First-principles data

Q: What does HSE06 give for Mg on Si's site next to interstitial H in β-Si3N4 (P63/m) (net spin 1 μB at charge 0 and 0 μB at charge -1, in a metastable form at charge 0) (remark: from an extrapolated curve; such barriers missed their lab check, and real ones can be far lower)?
A: The classical barrier to hole trapping by the defect in charge state -1, from configuration-coordinate curves is 0.00 eV and the nonradiative hole capture barrier in the Marcus approximation, charge state -1 before capture is 0.01 eV.

Q: What does DD-r2SCAN give for the C_Al defect in wurtzite aluminium nitride (spin-polarized, total moment 0 μB at charge state +1 and 1 μB at charge state 0) (remark: one vibration describes it poorly; such values missed their lab check)?
A: The Huang–Rhys factor for lattice relaxation after the charge-state change 0 → +1, evaluated in charge state +1 is 17, the energy of the effective phonon mode at charge +1, 1D configuration coordinate for the +1/0 transition is 75 meV, the energy of the effective phonon mode at charge 0, 1D configuration coordinate for the +1/0 transition is 41 meV and the emission FWHM at 0 K for hole capture in charge state 0 is 0.45 eV.